compound; space group; system; functional; remark; result; lab value
AgAuAsPO4; No. 6; -; optB88-vdW; doubtful: it includes the strain energy of another functional's geometry; formation energy referenced to the Pm phases of AgAuP2O4 and AgAuAs2O4 20.37 meV/atom; -
La2PtPd3Al4; P-4m2; Ni substituting for Al (site 2 of 3), 1 in 16; r²SCAN+rVV10; -; electronic density of states near the Fermi level (within about 0.4 eV) 0.676 states/eV per atom; -
Pb4SnZnTe6; P1; neutral Pb vacancy (site 2 of 4), 36-atom cell, from the pure elements; HSE06; doubtful: it includes the strain energy of another functional's geometry; formation energy E_f 1.7 eV; -
Ni3Sn2; C2/m; Al substituting for Sn (6-fold site), 1 in 12; PET-OMAD-S (machine-learned potential); -; substitution energy -0.5 eV; -
EuCd2Sb2; No. 164; (0001) facet, 14.9 Å film; PET-OMat-S (machine-learned potential); -; surface energy 0.3 J/m^2; -
Y2GaGe2; No. 12; -; PBEsol; -; Debye temperature (elastic) 336.2 K; -
LaYSi2O7; No. 5; -; MACE-MPA-0 (machine-learned potential); -; Debye temperature (elastic) 458.6 K; -
InAl3P4; Cm; (010) surface, 3.9 Å film; GW (G0W0 from PBEsol); -; computed minimum direct band gap 3.806 eV; -
Pt2CuIn4; No. 166; (11-20) facet, 8.6 Å film; r²SCAN; -; "mean nearest-neighbour (NN) spacing 2.643 Å; film thickness measured between the outermost atomic centers 6.709 Å; shortest interatomic distance 2.569 Å"; -
Co2Ge3O8; C2/m; (100) surface, 4.8 Å film; PBEsol; -; surface energy 0.5 J/m^2; -
ordered Cd0.5Hg0.5S; No. 160; (11-20) facet, 8.3 Å film; Stillinger-Weber (force field); -; surface energy 0.8 J/m^2; -
Mg2Au9Zn; P4/mmm; Ga substituting for Au (site 1 of 4), 1 in 18; WC; doubtful; electronic density of states near the Fermi level (within about 0.4 eV) 0.297 states/eV per atom; -
Mg3IrZn8; No. 156; neutral antisite Zn on the Mg sublattice (next to 1 Ir, 3 Mg and 12 Zn), 36-atom cell, from the pure elements; LDA; doubtful: it includes the strain energy of another functional's geometry; formation energy E_f 1.1 eV; -
W2TiSi2C5; No. 156; neutral Si monovacancy (site 1 of 2), 40-atom cell; r²SCAN; -; "average outward relaxation of the first-neighbor shell around the defect 0.181 Å; maximum host-atom displacement 0.227 Å"; -
Ti3Pt2NiSi3; No. 156; (11-20) facet, 8.1 Å film; MS-PBEl; -; electron affinity χ 3.9 eV; -
Au6CuInSn8; No. 164; -; LDA; doubtful; electronic density of states near the Fermi level (within about 0.4 eV) 0.352 states/eV per atom; -
Ni2SnSb; No. 57; (100) facet, 7.9 Å film; LDA; -; work function Φ 4.8 eV; -
Y3Sc2InN6; No. 25; -; SevenNet-l3i5 (machine-learned potential); -; "polycrystalline shear wave velocity 4.165 km/s; Debye temperature (elastic) 578.3 K"; -
graphite (C); P63/mmc; -; r²SCAN+rVV10; doubtful: the k-mesh, or the interpolation on it, may be too coarse; c 6.627 Å; a = 2.46, c = 6.7 Å (graphite 2H)
CeNiSb2; No. 129; neutral Ce monovacancy, 32-atom cell, from the pure elements; HSE06; doubtful: it includes the strain energy of another functional's geometry; formation energy E_f 4.5 eV; -
Hf4NbCN4; No. 8; neutral O interstitial, 30-atom cell; r²SCAN; -; maximum host-atom displacement 0.339 Å; -
Pt2Al3; -; thin film exposing the (11-20) face, about 8 Å thick; PBEsol; -; "length of lattice vector a 5.194 Å; unit-cell edge length b 7.290 Å; mean nearest-neighbour (NN) spacing 2.504 Å; distance between the outermost atomic planes 6.343 Å"; -
Hf2TaSe4Te2; No. 12; -; rVV10; -; B_0 31 GPa; -
La2FeO4; I4/mmm; -; PBEsol; -; net magnetization 0.4 Bohr magnetons per atom; -